Simulation summary

According to SG4, BaZnHgAlGe (space group C2, no. 5) (remark: doubtful: it includes the strain energy of another functional's geometry) has an enthalpy of mixing ΔH_mix from the Imm2 end members BaZn2AlGe and BaHg2AlGe of -23.94 meV atom⁻¹.